Calculated properties

Crystal, Space group, Method, Volume [Å³ per atom]
AlCuIrNb, P4/nmm, PET-OMAD-S (machine-learned potential), 14.2